Q: What does r2SCAN+rVV10 give for a single F adatom on monolayer 1T-PtSe2?
A: The d_min(adatom–Se) at the lowest-energy adsorption site is 1.87 Å, the adatom height at the lowest-energy site, relative to the outermost atom of the clean surface is 1.48 Å, the Bader charge in the most favourable adsorption site is -0.62 e and the absolute Hirshfeld spin moment of the adatom at its most stable site is 0.10 μB.